Calculated properties

Cu₂AlBSe₄ [I-4, no. 82], under uniaxial strain of +3% in the [001] direction by PBEsol => volume 19.0 Å³/atom